DFT results

Formula & Space group & Theory & Result \\
\hline
ScAsO3 & R3m & DFT-r2SCAN & ordinary refractive index 1.977; refractive index for light polarized along the c axis 1.850 \\
MgZn2O3 & Imm2 & DFT-r2SCAN & na 1.935; refractive index for light polarized along the b axis 1.919; refractive index for light polarized along the c axis 1.914 \\